Computed values

formula & case & theory & remark & reaction threshold energy from thermochemistry at 0 K [eV] \\
\hline
the gas-phase dissociative electron attachment e⁻ + PtCl2(tmeda) → PtCl2⁻ + tmeda & tmeda: tetramethylethylenediamine & B2GP-PLYP-D3(BJ)//ωB97X-D3(BJ) & not checked against measurements & 0.11 \\